First-principles data

Compound; Symmetry; Theory; Result
V₂SiO₅; Fddd, orthorhombic; r2SCAN+U; volume 11.2 Å³/atom
ordered Sr₀.₇₅Ca₀.₂₅TiO₃; Pm, monoclinic; r2SCAN; energy of formation -3.46 eV/atom